Simulation summary

| compound | case | method | remark | electromechanical coupling kt² [%] |
|---|---|---|---|---|
| B-substituted wurtzite AlN (16.7% of all cation sites) with substitution limited to every second c-plane cation layer | stress-free, Al40B8N48 cell | r2SCAN+rVV10 | this method missed its lab check | 6.4 |
| wurtzite AlN with Ca on 16.7% of the cation sites and Si on 16.7% of the cation sites | (0001) film at -2% biaxial strain, one quasi-random Al32Ca8Si8N48 cell | r2SCAN+rVV10 | this method missed its lab check; functionals disagree widely | 1.3 |
| wurtzite AlN doped with 8.33% Sc on the cation sites | (0001) film at +2% biaxial strain, one quasi-random Al44Sc4N48 cell | r²SCAN | the same calculation in r2SCAN+rVV10 missed its lab check | 15.3 |
| Li and Ta co-doped wurtzite AlN (16.7% and 16.7% of cation sites, respectively) | stress-free, one quasi-random Al32Li8Ta8N48 cell | r²SCAN | the same calculation in r2SCAN+rVV10 missed its lab check; functionals disagree widely | 24.5 |
| wurtzite Ga₀.₇₅Sc₀.₂₅N doped with 12.5% Y on the cation sites | stress-free, one quasi-random Ga30Sc12Y6N48 cell | LDA | not checked against measurements | 17.7 |
| Mg and Mo co-doped wurtzite AlN (37.5% and 12.5% of cation sites, respectively) | stress-free, one quasi-random Al24Mg18Mo6N48 cell | HSE06 | the same calculation in r2SCAN+rVV10 missed its lab check; an electronic state is unsure | 20.6 |
| wurtzite AlN doped with 16.7% In on the cation sites | (0001) film at -2% biaxial strain, one quasi-random Al40In8N48 cell | r²SCAN | the same calculation in r2SCAN+rVV10 missed its lab check | 2.9 |
| Mg and Ti co-doped wurtzite GaN (8.33% and 8.33% of cation sites, respectively) | stress-free, one quasi-random Ga40Mg4Ti4N48 cell | PBEsol | not checked against measurements | 2.5 |
| Ca and Zr co-doped wurtzite AlN (16.7% and 16.7% of cation sites, respectively) | (0001) film at 0% biaxial strain, one quasi-random Al32Ca8Zr8N48 cell | r2SCAN+rVV10 | this method missed its lab check | 11.0 |
| cation-deficient wurtzite ZnO with 4.17% of cation sites vacant to compensate Al on 8.33% of cation sites | stress-free, one quasi-random Zn42Al4O48 cell | HSE06 | not checked against measurements | 7.9 |
| wurtzite Al₀.₆₇Sc₀.₃₃N doped with 16.7% La on the cation sites | (0001) film at +1% biaxial strain, one quasi-random Al24Sc16La8N48 cell | PBEsol | the same calculation in r2SCAN+rVV10 missed its lab check | 18.1 |
| wurtzite ZnO with Be on 8.33% of the cation sites | (0001) film at +1% biaxial strain, one quasi-random Zn44Be4O48 cell | PBEsol | not checked against measurements | 8.3 |
| Zn and Si co-doped wurtzite AlN (8.33% and 8.33% of cation sites, respectively) | (0001) film at +2% biaxial strain, one quasi-random Al40Zn4Si4N48 cell | PBEsol | the same calculation in r2SCAN+rVV10 missed its lab check | 11.4 |
| wurtzite AlN with Zn on 8.33% of the cation sites and Hf on 8.33% of the cation sites | stress-free, one quasi-random Al40Zn4Hf4N48 cell | PBEsol | the same calculation in r2SCAN+rVV10 missed its lab check | 9.7 |
| wurtzite Al₀.₆₇Sc₀.₃₃N doped with 8.33% Ga on the cation sites | stress-free, one quasi-random Al28Sc16Ga4N48 cell | LDA | the same calculation in r2SCAN+rVV10 missed its lab check | 24.4 |
| wurtzite Al₀.₈₃Sc₀.₁₇N doped with 8.33% Lu on the cation sites | stress-free, one quasi-random Al36Sc8Lu4N48 cell | r²SCAN | the same calculation in r2SCAN+rVV10 missed its lab check | 14.3 |
| wurtzite GaN doped with 4.17% B on the cation sites | (0001) film at +3% biaxial strain, one quasi-random Ga46B2N48 cell | r2SCAN+rVV10 | not checked against measurements | 3.6 |
| wurtzite AlN doped with 25% Nd on the cation sites | stress-free, one quasi-random Al36Nd12N48 cell | r2SCAN+rVV10 | this method missed its lab check | 5.5 |
| Li and Si co-doped wurtzite GaN (2.08% and 4.17% of cation sites, respectively) | stress-free, one quasi-random Ga45Si2LiN48 cell | HSE06 | not checked against measurements | 1.6 |
| Na and In co-doped wurtzite ZnO (8.33% and 8.33% of cation sites, respectively) | stress-free, one quasi-random Zn40Na4In4O48 cell | r²SCAN | not checked against measurements | 10.5 |
| wurtzite AlN with B on 16.7% of the cation sites and Lu on 16.7% of the cation sites | stress-free, one quasi-random Al32B8Lu8N48 cell | HSE06 | the same calculation in r2SCAN+rVV10 missed its lab check | 8.6 |
| wurtzite AlN with Zn on 12.5% of the cation sites and Mo on 4.17% of the cation sites | stress-free, one quasi-random Al40Zn6Mo2N48 cell | HSE06 | the same calculation in r2SCAN+rVV10 missed its lab check | 6.7 |
| wurtzite Al₀.₆₇Sc₀.₃₃N doped with 8.33% La on the cation sites | (0001) film at -3% biaxial strain, one quasi-random Al28Sc16La4N48 cell | r²SCAN | the same calculation in r2SCAN+rVV10 missed its lab check | 7.7 |
| wurtzite AlN doped with 41.7% Sc on the cation sites | (0001) film at -2% biaxial strain, one quasi-random Al28Sc20N48 cell | r2SCAN+rVV10 | this method missed its lab check | 14.0 |
| hexagonal wurtzite Al₀.₇₅Sc₀.₂₅N with a cation-site Be fraction of 4.17% and an anion-site O fraction of 4.17% | stress-free, one quasi-random Al34Sc12Be2N46O2 cell | r²SCAN | the same calculation in r2SCAN+rVV10 missed its lab check | 16.0 |
| wurtzite Al0.75Sc0.25N with Si on 12.5% of the cation sites and compensating vacancies on 4.17% of the cation sites | stress-free, one quasi-random Al28Sc12Si6N48 cell | PBEsol | the same calculation in r2SCAN+rVV10 missed its lab check | 16.7 |
| wurtzite GaN with Zn on 16.7% of the cation sites and Zr on 16.7% of the cation sites | (0001) film at +2% biaxial strain, one quasi-random Ga32Zn8Zr8N48 cell | LDA | not checked against measurements | 14.1 |
| wurtzite GaN doped with 25% Yb on the cation sites | stress-free, one quasi-random Ga36Yb12N48 cell | r²SCAN | not checked against measurements | 7.5 |
| hexagonal wurtzite Zn₀.₆₇Mg₀.₃₃O having Li on 8.33% of its cation sites and compensating vacancies on 4.17% of its O sites | stress-free, one quasi-random Zn28Mg16Li4O46 cell | r²SCAN | not checked against measurements | 14.1 |
| Zn and Zr co-doped wurtzite AlN (8.33% and 8.33% of cation sites, respectively) | (0001) film at -3% biaxial strain, one quasi-random Al40Zn4Zr4N48 cell | r²SCAN | the same calculation in r2SCAN+rVV10 missed its lab check | 3.5 |
| wurtzite GaN with Be on 8.33% of the cation sites and Ge on 8.33% of the cation sites | stress-free, one quasi-random Ga40Be4Ge4N48 cell | HSE06 | not checked against measurements | 1.1 |
| wurtzite Al₀.₆₇Sc₀.₃₃N doped with 8.33% Y on the cation sites | stress-free, one quasi-random Al28Sc16Y4N48 cell | r2SCAN+rVV10 | this method missed its lab check | 21.9 |